Within r²SCAN, tetragonal GdCa₃Si₈ (P4̄m2) is found to have a bulk modulus of 72 GPa.